First-principles data

At the transition-state theory on rev-vdW-DF2//r2SCAN+rVV10 level, the reaction HfCl4 → HfCl3* + Cl* at a full inhibitor layer of benzoic acid (bound by PhCOOH → C7H5O2* + ½ H2; 5.4 per nm²), less one molecule per cell, on Cu(111) (clean surface) (1.48 nm² cell, gas at 10 Pa) (remark: not checked against measurements; from a constrained structure, not a true saddle; the inhibitors move aside, over an unknown barrier; the product can fall back, so it assumes a further step that takes 1 s; the top may be a constrained point on the way into the layer; with estimated vibrations) shows a log10 of the net rate per site in s⁻¹, ignoring competing reactions (150 °C) of -14.8, a log10 of the net rate per site in s⁻¹, ignoring competing reactions (250 °C) of -14.2 and a log10 of the net rate per site in s⁻¹, ignoring competing reactions (350 °C) of -13.9.